First-principles data

When monoclinic Ti2Cs2O5 (C2/m, monoclinic) is calculated with r2SCAN meta-GGA, the formation energy is -2.91 eV per atom.
We ran r2SCAN+rVV10 on Li6GeCN2 (Imm2) and found that its formation energy is -0.24 eV per atom.
When rhombohedral Sn2Cu2Ca6Se9 (R-3m, rhombohedral) is calculated with r2SCAN meta-GGA, the volume is 24.8 Å³ per atom.
We ran r2SCAN meta-GGA on orthorhombic Ni2TmGe (Pnma, orthorhombic) (remark: 4f moments left out) and found that its magnetic moment is 0.00 μB per atom.